Calculated properties

Formula  Space group  Functional  Remark  Bulk modulus K [GPa]
Li4BaN2  I41/amd  PET-OMAD-S (machine-learned potential)  -  51
Zr₃AlCN  P3̄m1  PET-OMAD-S (machine-learned potential)  -  143
NbTa₃Si₂  Fmm2  DFT-PBEsol  -  222
RuCu₂  Immm  DFT-PBEsol  -  214
TiAlSb  P4/nmm  PET-OMat-S (machine-learned potential)  -  87
Sc₆SnSi₂Te₃  C2/m  DFT-PBEsol  doubtful: it relaxed to a cell whose proportions differ from the given one's by over 8%  71
MgRuGa  Cmcm  MACE-MPA-0 (machine-learned potential)  -  77
Al₂Ga₂P₂NSb  Pmm2  PET-OMAD-S (machine-learned potential)  -  85
Zr₂V₃Ir  R3̄m  DFT-PBEsol  -  191
TiRu₇  Fm3̄m  DFT-HSE06  -  321
Ag₄PbSiS₆  Cm  DFT-PBEsol  -  58
Li₂InAlSe₄  I4̄  PET-MAD-S 1.6 (machine-learned potential)  -  36
HfRuAl₂  F4̄3m  DFT-PBEsol  -  165
IrPtCu6  P4/mmm  DFT-PBEsol  -  208
Na₂TiF₆  P6̄2m  PET-MAD-S 1.6 (machine-learned potential)  -  71
half-Heusler ScNiSb  -  DFT-PBEsol  -  115
ZrAuGa  F4̄3m  DFT (LDA)  -  142
DyAg₃Ga₂  P6/mmm  MACE-MPA-0 (machine-learned potential)  -  75
Al₂PBi  I4̄2d  PET-MAD-S 1.6 (machine-learned potential)  -  60
RuGa₂  I4/mmm  DFT-r2SCAN  -  181
Cs₂Rb₂AuI₃  Cmmm  PET-MAD-S 1.6+D3(BJ) (machine-learned potential)  -  10
LaY₂LuO₆  P3m1  DFT-HSE06  -  144
Cd₂SrO₃  P3̄m1  DFT-PBEsol  -  124
Ag₂ScGaSSe₃  P1  PET-OMAD-S (machine-learned potential)  -  55